Computed values

CdZnGeSe4 (I-4), -4.5% biaxial strain in the (001) plane by MACE-MPA-0 (machine-learned potential) -> volume 25.7 Å³ per atom
CrWB4 (P6/mmm, hexagonal) by PET-OMat-S (machine-learned potential) -> lowest optical phonon at the zone centre (negative if imaginary) -33.21 cm⁻¹
HfTi2S6 (C2/m, monoclinic) by r²SCAN+D3(BJ) -> formation energy -1.67 eV per atom
AlAs (I4/mmm, tetragonal) by r2SCAN meta-GGA -> density 4.651 g/cm³, mean distance to the nearest neighbour 2.626 Å, lattice constant a 3.715 Å, lattice constant c 5.273 Å, mean distance from the Al site to its 6 nearest neighbours 2.630 Å [lab value: AlAs (cubic, F-43m): density 3.76 g/cm³ (300 K)]
Ti3Nb2Mo2 (C2/m, monoclinic) by HSE06 hybrid DFT -> density of states within about 0.2 eV of the Fermi level 0.823 states/eV per atom
TiZnGa (P6_3/mmc, hexagonal) by HSE12s -> lowest optical phonon at the zone centre (negative if imaginary) 76.70 cm⁻¹
Cd2MnPN4 (Fmm2, orthorhombic) by DFT (PBEsol) -> formation energy -0.10 eV per atom
C4H9Cl2F3O3PSeSb (P2_1/c, monoclinic), on the lattice of C4H9Cl2F3O3PSSb by optB88-vdW -> hole mass (harmonic mean over directions) 3.316 m_e
SnTe (Pnma, orthorhombic) by OFR2 -> onset of strong absorption (10 per μm) 1.180 eV, reflectance at 589 nm 55.61 %, refractive index at 589 nm 4.786, extinction coefficient at 589 nm 3.106, refractive index at 193 nm 0.924, extinction coefficient at 193 nm 1.850 [lab value: SnTe (Fm-3m): refractive index 6.5 (at 1000 nm, 298 K)]
Cu9Zn2 (C2/m, monoclinic) by MACE-MPA-0 (machine-learned potential) -> bulk modulus 121 GPa
La2YBiTe2 (Imm2, orthorhombic) by DFT (PBEsol) -> lowest optical phonon at the zone centre (negative if imaginary) 45.76 cm⁻¹
SnGeC4 (Cm) by r2SCAN meta-GGA -> formation energy 0.78 eV per atom